Calculated properties

1. NaBeAs [P63/mmc], (10-10) biaxial strain, ε = +1%: r2SCAN meta-GGA calculated E_gap 1.61 eV
2. TiMo3S6Te2 [P3m1], using the ZrMo3S6Te2 cell parameters: rMS-RPBEl calculated E_gap 0.00 eV
3. Sc2SbS [R-3m], using the Sc2BiS cell parameters: HSE06 hybrid DFT calculated E_gap 0.00 eV
4. ZnCu2SiTe3S [Pc]: M06-SX calculated E_gap 1.41 eV
5. CsInCdCl6 [P312]: GW (G0W0@r2SCAN) calculated E_gap 6.40 eV
6. Lu5Se4S [I4/mmm]: r2SCAN+D4+SOC calculated E_gap 0.00 eV
7. BaMnOsO6 [P312], -4.5% biaxial strain in the (0001) plane, other dimensions held: HSE06 hybrid DFT (remark: doubtful) calculated E_gap 0.00 eV
8. Ga2TaPO8 [Cmmm], at 6 GPa: HSE06 hybrid DFT calculated E_gap 3.09 eV